Calculated properties

compound, symmetry, system, method, result
(11̄0)-oriented Mg₅O₃₆PtV₁₂ surface, P1̄, -, DFT-r2SCAN, surface energy per unit area 0.75 J m⁻²
Al₉Zn₅Zr₄, Cmmm, -, DFT-r2SCAN, atomic volume 16.7 Å3/atom
AlO₅SiV, Pnma, "ion: H, by: interstitial, directions: 1", "HSE06 (on a learned potential's structures, which DFT didn't relax again where its forces were small, with any size correction from that potential's own relaxations, and in HSE06's lattice)", HSE06 diffusion barrier for interstitial hydrogen along the most favourable path 0.19 eV
GeLu₃O₂₄V₇W, P1, -, DFT-HSE06, magnetic moment 0.00 Bohr magnetons per atom
AlBCu₂Te₄, I4̄, -, DFT-HSE06, computed min. direct gap 2.16 eV; bandgap calculated with spin–orbit coupling (SOC) 1.78 eV; volumetric mass density 5.69 g cm⁻³; energy relative to competing phases 74 meV atom⁻¹
Fe₆MnSi, Pm3̄, -, DFT-r2SCAN, max. atomic moment 3.37 Bohr magnetons; magnetisation μ_0M 1.41 T; modulus of the electron spin polarization P(E_F) 43 %; energy gain of the FM state over the most stable alternative spin configuration -14 meV per magnetic atom
CdSc2Se4, Fd-3m, -, DFT-r2SCAN, atomic volume 25.6 Å3/atom
Ir₂₃La₆Nd₄, R3̄m, -, DFT-r2SCAN, atomic volume 18.7 Å3/atom